Computed values

polar orthorhombic (Pca21) HfO2 with Mg on 6.25% of the cation sites and compensating vacancies on 3.12% of the O sites, (111) film at 0% biaxial strain, one quasi-random Hf30Mg2O62 cell, uniform polarization reversal with the polar and spacer layers swapping roles by r²SCAN+rVV10 (remark: the band's highest image may be no saddle; another path to the same state is lower) => volume per cation site (at the transition state) 34.33 Å³, theoretical band gap (at the transition state) 4.30 eV
ZrSi2 (#63), interstitial Rh diffusion, axis convention c < a < b by r²SCAN => Bader charge of Rh (at the transition state) -1.37 e, magnetic moment of Rh (at the transition state) 0 μB, relaxation volume (at the transition state) 16.4 Å³, shortest Rh-Si distance (at the transition state) 2.27 Å, shortest Rh-Zr distance (at the transition state) 2.80 Å
HCHO on (CH3)3CN/Mo(110) at a precoverage of 2.9 (CH3)3CN/nm², surface cell area 1.75 nm² by RPBE//rev-vdW-DF2 (remark: the same calculation in rev-vdW-DF2 missed its lab check on clean surfaces) => adsorption energy (negative if bound) -1.08 eV
zinc-blende GaP (#216), complex formed by O replacing P and S replacing P, charge +1, spin 1/2, about Cs symmetry, nucleus: Ga with 4 P at 2.35 to 2.36 Å, 3.93 Å from the atom with the most spin, mean of 2 alike by r²SCAN on HSE06 geometries (remark: this charge is never the stable one; the isotropic part lacks core polarization; in a test radical the isotropic part was over 25% off the all-electron value) => isotropic ⁶⁹Ga hyperfine coupling a 81.7 MHz, axial ⁶⁹Ga hyperfine coupling b (A∥ = a + 2b) 5.66 MHz
CoH(PF3)4 adsorbed on Si-terminated CoSi2(111) precovered with 6.1 Si per nm², 1.49 nm² cell by rev-vdW-DF2 => net Bader charge on the adsorbate -0.15 e, work function change on adsorption -0.07 eV, highest harmonic wavenumber of the adsorbate 1933 cm-1
pristine Ge(100) in the p(2×2) buckled-dimer reconstruction after an uptake of 3.1 F atoms nm⁻², recoil ejection of GeF from the surface, center-of-mass impulse on GeF along the outward normal, with its Ge atom 1.67 Å below the highest atom and 3 Ge-Ge bonds to the substrate, cell area 1.28 nm², T = 0 K by r²SCAN molecular dynamics (remark: not checked against measurements) => outward kinetic energy left to the GeF once it has escaped (estimated after a recoil of 5.666 eV) 0.12 eV, outward kinetic energy left to the GeF once it has escaped (estimated after a recoil of 6.671 eV) 1.41 eV
amorphous gallium-zinc oxide (1:2 Ga:Zn), O atom (neighbours Zn at 1.91 Å (which has 4 O), Zn at 1.94 Å (4 O), Zn at 1.96 Å (4 O), Ga at 2.05 Å (4 O)), no defects, quench #7 by HSE06 ΔSCF on r²SCAN geometries (remark: not checked against measurements; a learned potential made the glass) => core-level O 1s binding-energy shift (relative to its element's mean in the defect-free film) 0.31 eV
antipolar orthorhombic (Pbca) ZrO2 with Mg on 6.25% of the cation sites and compensating vacancies on 3.12% of the O sites, clamped to the polar phase's (111) plane at 0% biaxial strain, in its own lowest orientation, one quasi-random Zr30Mg2O62 cell by HSE06 on r²SCAN+rVV10 geometries (remark: not checked against measurements) => highest filled level relative to the polar Pca21 film's (aligned at the anions) -0.14 eV, lowest empty level relative to the polar Pca21 film's (aligned at the anions) -0.16 eV
wurtzite GaN (#186), complex formed by Fe replacing Ga and the Be interstitial, charge +1, spin 2, about Cs symmetry, nucleus: Ga with 4 N at 1.92 to 1.96 Å, 3.15 Å from the atom with the most spin, mean of 2 alike by DD-PBE0 on HSE06 geometries (remark: the isotropic part lacks core polarization) => isotropic ⁶⁹Ga hyperfine coupling a 12.0 MHz, axial ⁶⁹Ga hyperfine coupling b (A∥ = a + 2b) 1.21 MHz
monoclinic ZrO2, Ca replacing Zr, charge -1, spin 1/2, about C1 symmetry, nucleus: Zr with 7 O at 2.05 to 2.24 Å, 2.22 Å from the atom with the most spin by HSE06 (remark: this charge is never the stable one) => quadrupole coupling eQVzz/h of ⁹¹Zr -28.4 MHz, field-gradient asymmetry η 0.53, net spin on the atom (in its Voronoi cell) -0.013 electrons, net s spin on the atom (in its PAW sphere) -0.002 electrons, net p spin on the atom (in its PAW sphere) -0.001 electrons, net d spin on the atom (in its PAW sphere) -0.010 electrons
α-cristobalite SiO2(101) surface with 4.9 single silanol groups per nm², band of the bend of OH bonded to Si (mixed with the Si-O stretch of OH bonded to Si; the lower in wavenumber of 2 such; one mode per cell) at the reacting site after the step O-HfCl3* + H2O2 → O-HfCl2(OOH)* + HCl (earlier: HfCl4 binds at O-H and loses Cl as HCl), cell area 1.6 nm² by PBEsol (remark: such values missed their lab check in r2SCAN+rVV10; the product may have lower forms) => harmonic wavenumber 869 cm-1
ruthenium(0001) carrying a quarter monolayer of oxygen in hcp hollows, (2×2), band of the C-H stretch of CH2 bonded to C and two Ru (the lower in wavenumber of 2 such; one mode per cell) at the reacting site after the step ZnEt2 → ZnEt* + Et*, cell area 1.0 nm² by PBEsol (remark: such values missed their lab check in r2SCAN+rVV10; the product may have lower forms) => harmonic wavenumber 2617 cm-1
zircon (ZrSiO4), complex formed by Y replacing Zr and Y replacing Zr, charge -1, spin 1/2, about Cs symmetry, nucleus: O with 1 Si at 1.60 Å and 2 Zr at 2.15 to 2.30 Å, 2.65 Å from the atom with the most spin, mean of 2 alike by PBEsol on HSE06 geometries (remark: the sign means little, as η is near 1) => quadrupole coupling eQVzz/h of ¹⁷O 1.78 MHz
the reaction Ni(CH2CHCH2)Cp(g) + 44/5 O2(g) → Ni(s) + 8 CO2(g) + 17/5 H2(g) + 8/5 H2O(g) by RPBE//rev-vdW-DF2 (remark: this method missed its lab check, putting depositions too far uphill) => electronic reaction energy -36.03 eV, reaction free energy with each gas at 1 bar (200 °C) -37.87 eV, reaction free energy with each gas at 1 bar (300 °C) -38.19 eV, reaction free energy with each gas at 1 bar (400 °C) -38.53 eV
aqueous conversion of [Ce(C3H6NO3)(H2O)6]²⁺ (capped square antiprismatic, doublet, ligand bound by 1 alcohol OH, 1 amine N and 1 carboxyl O, protonated at coordinated alcohol O) to [Ce(C3H6NO3)(H2O)5]²⁺ (dodecahedral, doublet, ligand bound by 1 alcohol OH, 1 amine N and 1 carboxyl O, protonated at coordinated alcohol O), balanced by liquid water; ligand, in any protonation state: L-serinate by PBE0-D3(BJ)/SMD//B3LYP-D4 with no outer waters (remark: not checked against measurements) => standard Gibbs energy change at 25 °C -1.3 kJ/mol
excess Rh atom dissolved in P-doped SiO2 glass with P:Si of 1:8, charge q = +1, EF − E_VBM = Eg/2, mean of the per-cell minimum-energy sites by r²SCAN (remark: not checked against measurements; the glass is a bond-switching model) => solution energy (against bulk Rh) 3.21 eV, solution energy (against a free Rh atom) -2.20 eV
(2×1)-reconstructed Si(100) carrying one F on every dimer atom, etch step (*Si)SiF3 + Br(g) → *Si• + SiBrF3(g) (Br• breaking the last Si-Si back bond; once the site has reacted with 2 F2), 1.18 nm² surface cell by rev-vdW-DF2//r²SCAN+rVV10 (remark: r2SCAN+rVV10 missed its lab check on barriers; a barrierless path may exist; semilocal DFT tends to lower or remove radicals' barriers; without the halogen atom's spin-orbit coupling) => transition-state energy (relative to the separated reactants) 0.02 eV
amorphous indium gallium zinc oxide with an atomic ratio of In:Ga:Zn = 3:1:1, O atom (bonded to 3 In and 1 Zn; to 3 In without the defect; 3.33 Å from the defect) at an O vacancy (charge 0; the missing O was bonded to 3 In and 1 Zn; nearest metals In at 1.8 Å, In at 2.1 Å, Zn at 2.4 Å, In at 2.4 Å and Ga at 2.9 Å) by r²SCAN (remark: not checked against measurements; a learned potential made the glass; with the core hole its sign may differ) => initial-state O 1s binding-energy shift (relative to its element's mean in the defect-free film) -0.48 eV, initial-state O 1s binding-energy shift (relative to the same atom without the defect) 0.09 eV
clean silicon (001) surface with a 2×1 reconstruction, reaction SnH4(g) → SnH3* + H* (dissociative adsorption) at the two atoms of one dimer (bare Ge and bare Ge), 2.36 nm² surface cell by transition-state theory on r²SCAN+rVV10 (remark: this method missed its lab check on barriers) => log10 of the rate constant of crossing the barrier in s⁻¹ (from the adsorbed state, 400 °C) 9.8, log10 of the rate constant of crossing the barrier in s⁻¹ (from the adsorbed state, 600 °C) 10.2, log10 of the rate constant of crossing the barrier in s⁻¹ (from the adsorbed state, 800 °C) 10.5, log10 of the rate constant of crossing the barrier in s⁻¹ (from the adsorbed state, 1000 °C) 10.6
the reaction Ti(N(CH3)2)3(Cp)* → Ti(cyclo[CCHCHCHCH])(N(CH3)2)3* + H* on Si-terminated C54-TiSi2(111) precovered with 8.8 Cl per nm², 1.82 nm² cell by optB88-vdW//rev-vdW-DF2 (remark: the same calculation in rev-vdW-DF2 missed its lab check on clean surfaces' barriers; the surface itself rearranges; counts from the reactant's rearranged layer; the top may be too high, as its layer is in a higher form than the reactant's; may include a further rebuilding of the surface) => energy of the transition state relative to the gas-phase reactant 1.93 eV
glassy TiSi2O6, reaction Ti-O + NH3 → Ti-NH2 + H-O of one molecule with one Ti-O bond, representative scissile bond of 1.79 Å, attacked Ti center 5-fold coordinated by O, departing O 2-fold by Ti with a bond angle of 120° by PBE0-D3(BJ) on r²SCAN+rVV10 geometries (remark: a learned potential made the glass; the attacked bond doesn't fully break) => theoretical gap of the cell at Γ (in the product) 5.67 eV
an N vacancy with added 2 F near the interface of Al2O3 on GaN(0001), 1.5 Å into the GaN from interface 1, the Ga face, (0001), of GaN against Al2O3 by HISS (remark: one site in one model; the defect moves or rebonds away from this site; includes a wider rearrangement of the stack; a lower state of another sort isn't counted; not checked against measurements) => binding energy (positive if bound) relative to 2 free F atoms (Fermi level at the VBM of GaN) 4.79 eV
W-for-Al substitution at the Σ7 [-111] (321) symmetrical tilt GB of NiAl (CsCl prototype), solute coverage 3.26 atoms/nm² by PBEsol + Landauer transport (remark: the same calculation in r2SCAN missed its lab check on pure metals' clean boundaries; may not be converged) => specific resistance added to the clean boundary's 0.51 fΩ m², specific resistance 1.22 fΩ m², mean electron reflection probability 56.2 %, Landauer conductance per area 0.4604 ×10¹⁵ S/m²
zinc-blende ZnSe, complex formed by N replacing Se and a missing Se atom, charge state -1, Cs symmetry by r²SCAN (remark: the structure may be metastable in r2SCAN) => mean distance from N to 4 Zn neighbours (for the defect's N, 64-site cell, one k-point) 1.966 Å, net spin moment 0 μB